DFT results

Within rev-vdW-DF2, outward diffusion of B at the Rh(110) surface (1.6 B atoms/nm², from its most stable site up to 2.15 Å deep to that on the surface) (remark: not checked against measurements; a host atom moved far off its site) is found to have an overall barrier (without zero-point energy) of 0.19 eV, a zero-point correction to the barrier of -0.01 eV and a rate prefactor (300 °C) of 5.3e+12 s⁻¹. The ligand transfer F* + HCl → Cl* + HF, which hands Cl to a top Al atom (originally bonded to 6 F) on six-coordinate site of α-AlF₃(01-12) (surface unit cell of 1.92 nm²) was studied in ωB97M-V//r²SCAN+rVV10 (remark: r2SCAN+rVV10 missed its lab check on barriers; a higher saddle may lie on the way; a lower path may exist; a more strongly bound state lies off this path; the barrier may be largely the molecule's release from another site; the saddle may be that of another motion), where its overall barrier (largest rise from any state to a later one, desorption included) equals 1.32 eV. inward diffusion of B at the stepped Ir(211) surface (1.4 B atoms/nm², from its most stable site up to 2.15 Å deep to that 2.15 to 4.3 Å deep) was studied in rev-vdW-DF2 (remark: not checked against measurements), where its overall barrier (without zero-point energy) equals 2.48 eV, its zero-point correction to the barrier equals -0.02 eV and its rate prefactor (300 °C) equals 7e+12 s⁻¹. Within RPBE//r²SCAN+rVV10, the reaction O-H* + O-Hf(C5H5)(NMe2)2* → (O)2Hf(C5H5)(NMe2)* + HNMe2 (later ligand exchange; following O-H* + HfCp(NMe2)3 → O-Hf(C5H5)(NMe2)2* + HNMe2; the grafted Hf is bonded to two O and one OH of the surface) on hydroxylated monoclinic ZrO2(001), with 7.5 bridging OH per nm² (1.07 nm² cell) (remark: r2SCAN+rVV10 missed its lab check on barriers; the path ends above the lowest product, and the step's own rise may be far lower) is found to have an overall barrier (largest rise from any state to a later one, desorption included) of 0.45 eV. Within r²SCAN+rVV10, the ligand transfer F* + SiCl4 → Cl* + SiFCl3, which hands Cl to a top Zr atom (originally bonded to 6 F; already with 2 Cl in place of as many F) on β-ZrF₄ (100) facet (surface unit cell of 1.54 nm²) (remark: this method missed its lab check on barriers; includes a rearrangement after desorption) is found to have an overall barrier (largest rise from any state to a later one, desorption included) of 1.56 eV. Within rev-vdW-DF2, inward hopping of N atoms at the NiAl(110) surface with Al/Ni termination (N coverage 10.0 nm⁻² (7 per cell), least strongly bound atom, lowest-energy adsorption site → lowest-energy subsurface site (depth ≤ 2.15 Å), others stay on the surface) (remark: not checked against measurements; the layer reconstructs the surface, and other reconstructions may be lower; metastable, as a structure with a displaced host atom lies over 1 eV lower) is found to have an overall barrier (without zero-point energy) of 1.60 eV, a zero-point correction to the barrier of -0.02 eV and a rate prefactor (300 °C) of 5.6e+12 s⁻¹. The ligand transfer F* + HCOOH → HCOO* + HF, which hands HCOO to a top In atom (originally bonded to 6 F) on InF3(01-12) (1.17 nm² cell) was studied in RPBE//r²SCAN+rVV10 (remark: r2SCAN+rVV10 missed its lab check on barriers; a lower path may exist; the barrier may be largely the molecule's release from another site; the product has a lower form), where its overall barrier (largest rise from any state to a later one, desorption included) equals 1.24 eV. Within RPBE on rescaled rev-vdW-DF2 geometries, outward diffusion of H at the stepped Ru(10-15) surface (the most weakly bound atom of an adsorbed layer of 9.9 H atoms/nm² (10 per cell), with the others left on the surface, from its most stable site 2.15 to 4.3 Å deep to that up to 2.15 Å deep) (remark: not checked against measurements) is found to have an overall barrier (without zero-point energy) of 0.67 eV. The etch step *CoCl + *Cl → CoCl2(g) (the Co is an adatom, and takes Cl from the terrace) on Co(0001) bearing 4.8 terrace Cl per nm² (surface unit cell of 0.84 nm²) was studied in r²SCAN+rVV10 (remark: not checked against measurements; a lower path may exist; the open-shell product is less sure; the saddle may be that of another motion), where its overall barrier (largest rise from any state to a later one, desorption included) equals 2.83 eV. Within r²SCAN+rVV10, the ligand transfer F* + PCl3 → Cl* + PFCl2, which hands Cl to a top Zn atom (originally bonded to 4 F and 1 O) on fluorinated hexagonal wurtzite (P6_3mc) ZnO(10-10) with 11.9 F/nm² (surface unit cell of 1.34 nm²) (remark: this method missed its lab check on barriers; a higher saddle may lie on the way; the barrier may be largely the molecule's release from another site; the product has a lower form; the surface is metastable, as it has a lower form) is found to have an overall barrier (largest rise from any state to a later one, desorption included) of 0.75 eV. Within rev-vdW-DF2, outward F diffusion at the mixed Ru/Si-terminated (110) surface of CsCl-type RuSi (from the preferred subsurface site in the top 2.15 Å to the preferred adsorption site, at 1.4 F atoms per nm²) (remark: not checked against measurements; the shallow and deep sites lie at nearly one depth; a host atom moved far off its site; metastable, as a structure with a displaced host atom lies lower; the saddle leads to a state with a displaced host atom) is found to have an overall barrier (without zero-point energy) of 0.05 eV. Within RPBE on rescaled rev-vdW-DF2 geometries, inward diffusion of C at the Al-terminated gamma-TiAl(110) surface (indices of the four-atom cell, 1.5 C atoms/nm², from its most stable site on the surface to that up to 2.15 Å deep) (remark: not checked against measurements) is found to have an overall barrier (without zero-point energy) of 1.40 eV.